Computed values

With r²SCAN+rVV10, we obtain for TlIn7P8 (space group Fmm2) a volumetric mass density of 5.08 g/cm3, a decomposition energy (negative if stable) of 28 meV per atom and an E_coh of 3.36 eV/atom. Calculations on HfTi3O8 (space group P2/c) with r²SCAN+rVV10 yield a volumetric mass density of 6.01 g/cm3, a decomposition energy (negative if stable) of 3 meV per atom and an E_coh of 7.18 eV/atom.